crystal, case, method, aluminum-27 nuclear quadrupole coupling eQV_zz/h [MHz], Voronoi atomic spin population ρ [electrons]
wurtzite aluminum nitride, "Hf–Ti defect pair (HfAl–TiAl), charge 0, spin 1, about C1 symmetry, nucleus: Al with 4 N at 1.82 to 1.90 Å, 3.23 Å from the atom with the most spin", r2SCAN on HSE06 geometries, 3.02, 0.015